DFT results

formula	system	theory	remark	adsorption energy (negative if bound) [eV]	change in adsorption energy from the clean surface (positive if weaker) [eV]
HCOOH adsorbed on Mo(110) precovered with 2.7 N(CH3)2 per nm²	1.12 nm² cell	rev-vdW-DF2	this method missed its lab check on clean surfaces	-1.57	0.12